First-principles data

* InGa$_2$AlAs$_4$ (space group Cm), on the lattice of InGa2AlP4: r2SCAN calculated smallest direct gap 1.141 eV
* CdZnSeTe (space group P3m1), +1.6% uniaxial strain along [11-20], other dimensions held: r2SCAN+D3(BJ) calculated smallest direct gap 1.197 eV